Calculated properties

According to DFT (r2SCAN), monoclinic CuLa2Sn2 [C2/m] has a V/N of 27.2 A^3/atom. At the DFT (r2SCAN) level, Rb2SrCaF6 [P21/c] shows a V/N of 18.8 A^3/atom. According to DFT (r2SCAN), tetragonal CoGaLaZn2 [P4/mmm] has a V/N of 19.2 A^3/atom. According to r2SCAN+rVV10, orthorhombic As4TeY5 [Immm] has a V/N of 25.3 A^3/atom.